DFT results

PdSe (P63/mmc)
functional: SevenNet-l3i5 (machine-learned potential)
E − E(P42/m): 74.24 meV atom⁻¹